First-principles data

crystal, case, method, remark, result
the reaction Si2Cl6* → 2 SiCl3* on Si-terminated tetragonal MoSi2(112) precovered with 3.2 PF3 per nm², 1.24 nm² cell, RPBE//rev-vdW-DF2, "a lower path may have been missed; only an estimate, as no saddle converged", "transition-state level on the energy profile, with the gas-phase reactant as zero 2.26 eV"
"bare diamond(100), with symmetric dimers (2×1)", "surface C atom (bonded to 3 C, and to Cl of the adsorbate; 0.1 Å above the adsorbate-free surface's top heavy atom) beside intact adsorbed MoO2Cl2, coverage 0.99 per nm²", r²SCAN ΔSCF on r²SCAN+rVV10 geometries, "its lab check passed, but had no case like this; partly dissociated, with a bond stretched by over 18%", "C 1s core ionization energy (relative to the vacuum level of the surface with no adsorbate, calibrated using one experimental peak) 291.84 eV; C 1s chemical shift referenced to the substrate's own C 1s line 0.89 eV; initial-state component of the C 1s binding energy shift with respect to the substrate line 1.03 eV; relaxation contribution to the C 1s chemical shift with respect to the substrate peak -0.14 eV"